Simulation summary

Compound; Space group; System; Functional; Remark; Heat of formation [eV per atom]
trigonal BaSrNi2S6; P-3m1, no. 164; 2 + 2 superlattice; DFT-r2SCAN; -; -1.08
rhombohedral BaSrLa2N2O2; R3m, no. 160; 2 + 2 superlattice; DFT-r2SCAN; -; -2.22
Fe2Ni5Pd5; Pmmm; 1 + 1 superlattice; DFT-r2SCAN; -; -0.07
orthorhombic ordered Ta0.5Nb0.5Pd; Pccm, no. 49; 2 + 2 superlattice; DFT-PBEsol; -; -0.33
VNi3; Pmmn; -; PET-OMat-S (machine-learned potential); -; -0.25
tetragonal TiCd; P4/nmm, no. 129; -; BLYP; doubtful: it includes the strain energy of another functional's geometry; -0.03
LaAuO2; P2/c; -; SevenNet-0+D3(BJ) (machine-learned potential); -; -2.19
Rh6FeIr; P-3m1; 2 + 2 superlattice; DFT-PBEsol; -; -0.01
rhombohedral Rh2PtTi4; R-3m, no. 166; -; DFT (LDA); doubtful: it includes the strain energy of another functional's geometry; -0.59
tetragonal Ba8PbGeP2; P4/mmm, no. 123; 1 + 1 superlattice; r2SCAN+SOC; doubtful: it includes the strain energy of another functional's geometry; -0.84
trigonal TiCo2As2; P-3m1, no. 164; -; DFT-r2SCAN; -; -0.43
SnGeO4; Cmmm; -; RPA@r2SCAN; -; -1.85
CdPbAsP; P-4; 2 + 2 superlattice; SG4; -; 0.15
Mg2RuCu; P4/mmm; -; rev-vdW-DF2; doubtful: it includes the strain energy of another functional's geometry; -0.01
monoclinic BaSrNi2Sn2; P2_1/m, no. 11; 2 + 2 superlattice; SevenNet-0 (machine-learned potential); -; -0.48
orthorhombic ZrNiGe; Pnma, no. 62; -; DFT-HSE06; -; -0.88
V2Cu2AlIn; P4/nmm; 2 + 2 superlattice; optB88-vdW; doubtful: it includes the strain energy of another functional's geometry; -0.04
tetragonal LaCoIn2Bi; P4/mmm, no. 123; -; DFT-PBEsol; -; -0.38
monoclinic Cs2AuCuTe2; C2/m, no. 12; -; DFT-PBEsol; -; -0.60
hexagonal V4InGaC2; P-6m2, no. 187; 3 + 3 superlattice; DFT-r2SCAN; -; -0.53
monoclinic Pt3PdCoNiSi6; Pm, no. 6; -; DFT-r2SCAN; -; -0.49
tetragonal La2FeRuGe2; P-4m2, no. 115; 1 + 1 superlattice; DFT-r2SCAN; -; -0.53
trigonal SrCaMgH6; P3m1, no. 156; 1 + 1 superlattice; DFT-r2SCAN; -; -0.51
tetragonal SrCuAlN; P4/nmm, no. 129; -; TPSS; doubtful: it includes the strain energy of another functional's geometry; -0.48
Ir4CoPtNi2; P-4m2; 1 + 1 superlattice; AM05; doubtful: it includes the strain energy of another functional's geometry; 0.01
SnAsSe3; -; 2D sheet; rev-vdW-DF2; -; -0.17
orthorhombic BaMg2Pt; Cmcm, no. 63; -; DFT-PBEsol; -; -0.56
hexagonal V2CoNiSi2; P-6m2, no. 187; 1 + 1 superlattice; RPA@r2SCAN; -; -0.43
orthorhombic Ba2AgIrS4; Amm2, no. 38; 2 + 2 superlattice; DFT-r2SCAN; -; -1.27
antiperovskite AlY3C; -; -; BLYP; doubtful: it includes the strain energy of another functional's geometry; -0.56
hexagonal Sc2Al; P6_3/mmc, no. 194; -; DFT-PBEsol; -; -0.35
TaNbIr6; P-6m2; 1 + 1 superlattice; PET-OMat-S (machine-learned potential); -; -0.64